Computed values

## tetragonal Sc5SiSe4 (I4/m, tetragonal)
PBEsol results
E_f: -1.55 eV/atom

## tetragonal Ti4ZnGa5 (P4/m, tetragonal)
r2SCAN results
E_f: -0.47 eV/atom

## SmNiTl (P-62m)
PBEsol results
E_f: -0.38 eV/atom

## monoclinic YMoN2 (C2/m, monoclinic)
r2SCAN results
E_f: -1.14 eV/atom